First-principles data

PBEsol predicts that Ni5 Pt3 Si4 (No. 121) has a volume of 13.3 Å³/atom.
HSE06 gives a (010) slab of Cu2 S3 Si1 (thickness t ≈ 11 Å (ordered-cell indices), Se substitution at the outermost S sites) a calculated band gap of 1.09 eV.
r2SCAN gives a (001)-oriented Cu2 Li2 S4 Ti1 surface (No. 121) (d<sub>slab</sub> = 5.6 Å) a surface energy of 0.44 J/m2.
PBEsol gives the (110) surface of Mn2Fe2PdNi3 (P4/mmm) (5.6 Å film) a mean distance to the nearest neighbour of 2.441 Å, a distance between the film's outermost nuclei of 4.046 Å and a shortest distance between two atoms of 2.378 Å.
r2SCAN gives Si substituting for Sb (next to 2 Au and 3 Se) in AuSb3Se3 (P21/m) (1 in 12) a substitution energy of 0.37 eV.
In experiments on La1 Sb2 (Cmce), the band gap is 0 eV (a metal, no gap). HSE06 predicts that La1 Sb2 (No. 14) has a calculated band gap of 0.00 eV.
r2SCAN predicts that a (101)-oriented L10 AuCu surface (No. 123) (d<sub>slab</sub> = 15.5 Å) has a work function of 4.97 eV.
r2SCAN predicts that a (100)-oriented Ag1 Pd1 Si2 Sr1 surface (No. 119) (d<sub>slab</sub> = 6.5 Å) has a surface energy of 1.07 J/m2.
PET-OMat-S (machine-learned potential) predicts that Ag1 Pt1 Zn7 (No. 42) has a shear modulus (Hill average) of 20.20 GPa, a Young's modulus (Hill average) of 56.45 GPa, a highest zone-centre vibration of the computed cell of 179.4 cm⁻¹, an energy of mixing from PtZn8 and PtAg8 in the I4/mmm structure of -20.14 meV/atom, a Poisson's ratio (Hill average) of 0.397 and a longitudinal speed of sound in a polycrystal of 3.569 km/s.
r²SCAN+SOC predicts that Ag1 Au1 Pd1 (No. 5) (remark: doubtful: it includes the strain energy of another functional's geometry) has an energy of formation of -0.12 eV/atom.
r2SCAN predicts that a S-on-O substitution in Ba2 O6 Sc1 Zr1 (No. 225) (1 in every 18 substituted) has a density of states within about 0.4 eV of the Fermi level of 0.639 states/eV per atom.
MVS gives a (100)-oriented C2 Nb1 Si1 surface (No. 31) (d<sub>slab</sub> = 7.9 Å) a density of states within about 0.2 eV of the Fermi level of 0.342 states/eV per atom.
HSE06 gives a (001) slab of Ag5 Au6 In1 (approximately 12 Å in thickness, {110}-oriented in the parent tetragonal frame, copper in place of the outermost gold) a calculated band gap of 0.00 eV.
OFR2 predicts that a Ge-on-Zn substitution in ilmenite-type ZnSnO<sub>3</sub> (No. 148) (1 in every 8 substituted) has a calculated gap between filled and empty levels of 1.019 eV.
PBEsol predicts that Sc4ZnN3 (P63/mmc) has an elastic constant C33 of 246.4 GPa, an elastic constant C44 of 33.95 GPa and a Poisson's ratio (Hill average) of 0.291.
r²SCAN+rVV10 gives Co2 Cu5 (No. 12) a density of states within about 0.2 eV of the Fermi level of 0.501 states/eV per atom, a spin polarisation near the Fermi level of -42.44 % and a largest spin moment on one atom of 1.881 μB.
PET-OMat-S (machine-learned potential) predicts that Co2 Cr2 Ta3 V1 (No. 107) has a transverse speed of sound in a polycrystal of 2.379 km/s and an elastic Debye temperature of 330.4 K.
rev-vdW-DF2 predicts that a (110)-oriented Au2 In1 Sb1 surface (No. 123) (d<sub>slab</sub> = 5.6 Å) (remark: doubtful: it includes the strain energy of another functional's geometry) has a surface energy of 0.56 J/m2.
r²SCAN+D3(BJ)-ATM gives a Se-on-S substitution (site 1 of 2) in Ba1 S8 Ti4 (No. 166) (3.12% Se doping) a density of states within about 0.4 eV of the Fermi level of 0.501 states/eV per atom.
LDA gives a neutral Y vacancy (next to 4 Ge and 8 Zn) in Y2Zn3Ge (Fmmm) (36-atom cell, from the pure elements) (remark: doubtful: it includes the strain energy of another functional's geometry) a defect formation energy of 3.96 eV.
PBEsol predicts that a neutral Nb monovacancy (site 3 of 3) in Nb5 Ru1 (No. 123) (cell size N<sub>atoms</sub> = 24) has a density of states within about 0.4 eV of the Fermi level of 0.893 states/eV per atom.
BEEF-vdW gives MoGaO4 (I41md) a net moment of 0.17 μB/atom.
r²SCAN+SOC predicts that Rh3 W2 Zn1 (No. 123) has a density of states within about 0.2 eV of the Fermi level of 0.517 states/eV per atom.
PET-OMAD-S (machine-learned potential) predicts that Ge1 Pt4 Sc2 Si1 (No. 38) has a bulk modulus of 174 GPa.